amorphous InGaZnO_x (In/Ga/Zn molar ratio 3/1/1), O atom (bonded to 2 In and 2 Zn; 3.27 Å from the defect) at an O vacancy holding one H (charge -1; as H on metal; the missing O was bonded to 2 In and 1 Zn; nearest metals In at 1.6 Å, In at 2.1 Å, In at 2.2 Å, Zn at 2.6 Å and Zn at 3.1 Å)
functional: HSE06 on r2SCAN geometries
remark: such values missed their lab check; a learned potential made the glass; it may ionize in a larger cell; metals trap two of the electrons, and in HSE06 such forms are almost never as stable as charge +1
quadrupole coupling C_Q of ¹⁷O: -2.76 MHz